Simulation summary

crystal, symmetry, method, result
C14H11BrClNO, P-1, r²SCAN+rVV10, energy above hull 256 meV/atom; cohesive energy 5.05 eV/atom; density 1.71 g/cm³
In5GaF8, I-4, r²SCAN, hole mass (in the ab plane) 3.1 m_e; hole mass (along c) 14 m_e